First-principles data

| Formula | Symmetry | System | Functional | Remark | Relative formation energy of O (most stable site = 0) under extreme Ni-rich conditions, at which a native defect forms at no energy cost [eV] |
|---|---|---|---|---|---|
| Ni2Si | Pnma | off-center O on the Ni site, the 4c Ni site whose nearest neighbor is Si at 2.29 Å | r2SCAN | not checked against measurements | 0.58 |